PBEsol predicts that rhombohedral MgZnSn2O6 (R3, rhombohedral) has an electron effective mass of 0.24 m_e.
PET-MAD-S 1.6 (machine-learned potential) gives monoclinic Sb4SeTe5 (C2/m, monoclinic) a volume of 33 Å³/atom.
PBE predicts that orthorhombic Ti2CN (001) (Pmmn, orthorhombic) (slab thickness = 6.0 Å) (remark: doubtful: it includes the strain energy of another functional's geometry) has a surface energy of 3.8 J/m2.
PBEsol predicts that a neutral Cr vacancy in a sheet of GeCrTe3 (30-atom cell) has a work function of 5.1 eV.